{"formula": "Ag10SbPS8", "sg": "Cm", "case": "neutral Cu in an interstitial position, 40-atom host supercell", "xc": "DFT (r2SCAN)", "largest host-atom relaxation distance [angstrom]": 0.424}